Computed values

Nb7B4C4 in Immm, r2SCAN structure, axes a < b < c by GGA-PBEsol => Sharvin conductance per unit area through the (001) plane 0.157 ×10¹⁵ S/m², Sharvin conductance per unit area through the (100) plane 0.477 ×10¹⁵ S/m², Sharvin conductance per unit area through the (010) plane 0.420 ×10¹⁵ S/m², Sharvin conductance per unit area through the (110) plane 0.430 ×10¹⁵ S/m², Sharvin conductance per unit area through the (101) plane 0.475 ×10¹⁵ S/m², Sharvin conductance per unit area through the (011) plane 0.418 ×10¹⁵ S/m²
titanium disilicide in Cmcm, vacancy-mediated migration of magnesium, replacing silicon, paired with a silicon vacancy, with a < c < b by RPBE on r²SCAN geometries (remark: not checked against measurements) => impurity–vacancy binding energy (positive if attractive) -0.02 eV
amorphous SiO2 with 4.1 OH/nm², band of the antisymmetric deformation of CH3 bonded to C (3 modes per cell) at the reacting site before the step O-H* + (O)2Hf(NEtMe)2* → (O)3Hf(NEtMe)* + HNEtMe (earlier: Hf(NEtMe)4 binds at O-H and loses NEtMe as HNEtMe, then the grafted group loses NEtMe as HNEtMe to another O-H), cell covering 1.5 square nanometres by rev-vdW-DF2 (remark: not checked against measurements; one small patch, and a learned potential made the glass) => integrated IR absorption intensity per cell, polarised along the surface normal 2.6 km/mol
m-hafnium dioxide, complex formed by hafnium-site tin and an interstitial hydrogen atom (Sn_Hf–H_i), total magnetization (μB): 1 for q = -2, 0 for q = -3 by HISS + one-dimensional multiphonon theory with HSE06 coupling (remark: one charge is never the lowest (negative U); the pair isn't bound at some charges; such values missed their lab check badly, and real capture can be far faster) => direct multiphonon electron capture cross-section at room temperature, charge state -2 1.8e-18 cm²
alpha-aluminium oxide in R-3c, aluminum-site cadmium (Cd_Al), charge state +1, total spin 1, approximate point group C3 by r²SCAN on HSE06 geometries (remark: such values missed their lab check; not corrected for spin contamination; values under 150 MHz may be the supercell's) => ZFS parameter D (spin-spin only) 34 MHz, magnitude of the zero-field splitting parameter E (spin-spin contribution only) 0.00 MHz
Ge_Ga-H complex near the a-HfO2/a-InGaZnO4 interface, 2.9 Å from interface 1 on the amorphous InGaZnO4 side by HISS (remark: one site in one model; one charge is only metastable; the glass itself may hold the carrier; includes a wider rearrangement of the stack; the same calculation in HSE06 missed its lab check) => trap energy E_T − E_V for the +2/+1 transition, with respect to the a-InGaZnO4 valence band 3.91 eV
unmodified iridium (111), ordered monolayer of the phosphonic acid C7H9O3P (R-PO(OH)2 → RPO3H* + ½ H2, R = benzyl), 3.93 molecules/nm², 2 per cell by rev-vdW-DF2 (remark: this kind of calculation missed its lab check; such tilts were far too large) => average tail tilt angle from the surface normal 56 °
porous organosilicate glass (SiCOH) with two methyl groups to three Si (modelled as Si27C18O45H54), reaction Si-O + CH3OH → Si-OCH3 + H-O of one molecule with one Si-O bond, at one 1.64 Å bond picked for a low transition state, with the attacked Si bonded to 3 O and 1 C, and the leaving O to 2 Si at an angle of 128° to the bond, at the transition state by r²SCAN+rVV10 (remark: the glass is a bond-switching model) => QTAIM charge of the attacked Si center 3.16 e, q_Bader(leaving O) -1.56 e, QTAIM charge of the molecule's O atom -1.36 e, Bader charge on the transferred H atom 0.67 e
(CH3)2NNH2 on Rh(111) at an initial Cp coverage of 1.9 nm⁻², 1.57 nm² of surface per periodic cell by optB88-vdW//rev-vdW-DF2 (remark: the same calculation in rev-vdW-DF2 missed its lab check on clean surfaces) => E_ads (negative if bound) -1.35 eV
substitutional hydrogen on an oxygen site, H_O, in amorphous indium gallium zinc oxide (In:Ga:Zn = 1:1:4) by DD-PBE0 (remark: a learned potential made the glass; not checked against measurements) => SD over sites of the lowest one-hop barrier from H on a metal to a hydroxyl, charge state +1 0.24 eV
SiH3(NMe2) adsorbed on InP(100)-(2×2), ending in P dimers with one H each, intact molecule, surface coverage 0.72 nm^-2 by HSE06-D3//r²SCAN+rVV10 (remark: not checked against measurements) => adsorption energy E_ads (negative = exothermic) -0.65 eV
clean MgO(100), one impact of a neutral 15 eV Ar atom, polar angle 0°, impact parameter 1.09 Å relative to the outermost O and 1.11 Å relative to the outermost Mg, 0 K, depth referenced to the highest host atom (negative above) by r²SCAN molecular dynamics (remark: one trajectory, not a mean) => distance from the projectile to the nearest atom at 74.7 fs 2.43 Å, distance from the projectile to the nearest atom at 104.7 fs 2.50 Å, distance from the projectile to the nearest atom at 122.7 fs 2.52 Å, distance from the projectile to the nearest atom at 136.8 fs 2.86 Å, distance from the projectile to the nearest atom at 151.4 fs 3.37 Å, distance from the projectile to the nearest atom at 166 fs 4.00 Å
beta-gallia in C2/m, complex formed by gallium-site calcium and the oxygen vacancy (Ca_Ga–V_O), CN(Ga site) = 4 O at 1.84 Å on average, CN(O site) = 3 Ga at 1.91 Å on average, total moment 1 μ_B in the +2 charge state and 0 μ_B in the +1 charge state, using the metastable structure of the +1 charge state by HISS (remark: the host also self-traps holes; such barriers missed their lab check, and real ones can be far lower) => classical hole capture barrier at charge +1 from the configuration coordinate diagram 0.02 eV, Marcus barrier for valence-band hole capture by the +1 charge state 0.02 eV
silicon-I, complex formed by substitutional selenium and an interstitial nitrogen atom (Se_Si–N_i), ground-state configuration in each charge state by HSE => trace of the relaxation volume tensor for q = +1, E_F at the VBM 14.9 Å³, relaxation volume at charge +1, Fermi level at the bottom of the conduction band 12.0 Å³, biaxial strain coefficient of the defect formation energy ((001) plane, tensile positive), lowest value over all orientations, charge state +1, Fermi energy at the valence-band edge -150 meV/%, maximum dE_f/dε over defect orientations for biaxial tensile strain in the (001) plane, q = +1, E_F at the VBM -44 meV/%, strain derivative of the defect formation energy for uniaxial stress along [110] (tensile strain positive), charge state +1, E_F at the VBM, minimum over defect orientations -135 meV/%, maximum strain derivative of the defect formation energy over orientations, uniaxial tension along [110], charge state +1, Fermi level at the VBM 9 meV/%
Ga-Y co-doped wurtzite AlN with 4.17% Ga and 4.17% Y on the cation sites, zero external stress, single Al44Ga2Y2N48 SQS cell, concerted ferroelectric switching via layered hexagonal geometry by HSE06 on r²SCAN+rVV10 geometries (remark: not checked against measurements) => barrier height for polarization switching 233.6 meV per formula unit
bare Pd(111), S atom (bonded to H and C, and to 2 Pd of the surface) of intact adsorbed EtSH, coverage 0.95 per nm² by r²SCAN on r²SCAN+rVV10 geometries => S Bader charge (ground state) 0.06 e, Bader charge of S with the core hole (hole charge included) -0.12 e, adsorbate Bader electron gain in the core-hole state (overstates charge transfer) 0.77